crystal & space group & system & method & remark & result \\
\hline
Ag5PS4Cl2 & Amm2 & - & r2SCAN & - & effective mass of electrons 0.26 m0 \\
VTiSi4 & F222 & - & PET-OMat-S (machine-learned potential) & - & bulk modulus B 157 GPa \\
ordered Ga0.5Al0.5Sb & P3m1 & - & PBEsol & - & density 4.883 g cm⁻³; mean nearest-neighbour (NN) spacing 2.655 Å; a-axis length 4.329 Å; c-axis lattice parameter 14.26 Å; average distance from the Sb site to its 4 nearest neighbors 2.658 Å \\
Ir2FeSn & Fm-3m & - & PET-OMat-S (machine-learned potential) & - & average volume per atom 15.6 Å3/atom \\
ZnSiN2 & R3m & biaxially strained by -0.8% in the (0001) plane & PBE+D3(BJ) & - & lattice strain perpendicular to the (0001) planes 0.400 % \\
Lu2ScZn9 & P-3m1 & - & RPBE & - & ΔEf -0.21 eV atom⁻¹ \\
Li2Co3F8 & R-3m & - & rev-vdW-DF2 & - & magnetic moment 0.69 μ_B/atom \\
PbZnS2 & R3m & - & HSE06@PBE & - & theoretical electronic band gap 1.35 eV \\
Sr2YTaO6 & Amm2 & - & PBEsol & - & density 6.040 g cm⁻³; mean nearest-neighbour (NN) spacing 2.083 Å; a-axis length 8.151 Å; b lattice parameter 5.981 Å; c-axis lattice parameter 6.103 Å; average distance from the Y site to its 6 nearest neighbors 2.180 Å \\
MgAl2SnO6 & P-3m1 & -2% biaxial strain in the (0001) plane & vdW-DF2 & - & average volume per atom 11.9 Å3/atom \\
BaI2 & P-3m1 & - & PBEsol+D3(BJ) & - & theoretical Eg (direct) 3.785 eV \\
ordered Ti0.5Hf0.5Si & Pmmm & - & PW91 & - & average volume per atom 16.2 Å3/atom \\
Na3Cl2I & P-6m2 & - & GW (G0W0@PBE) & - & theoretical Eg (direct) 4.628 eV \\
Pb2LaNbO6 & Pmm2 & - & rev-vdW-DF2 & doubtful & harmonic mean of the directional hole effective masses 1.073 m0 \\
cubic Cd2SnO4 & - & - & PBEsol & - & theoretical electronic band gap 0.00 eV \\
GeSi4C7 & P-6 & +2.25% shear strain between [11-20] and [1-100] & PBE+D3 & doubtful: the gap is so narrow that the bands may be inverted & effective mass of electrons 0.07 m0 \\